Calculations on a freestanding 1.75-nm-thick (001)-oriented thin film of TiSi (#62) (28 atomic layers, both faces Si/Ti-terminated and cut 1.13 Å above the next Si/Ti layer) with DFT-r2SCAN yield a relaxed interlayer distance between layers 1 and 2 from the top (negative because their order is reversed) of -0.095 Å, an optimized spacing between layers 2 and 3, counted from the top surface of 0.934 Å and an optimized spacing between layers 3 and 4, counted from the top surface of 0.261 Å.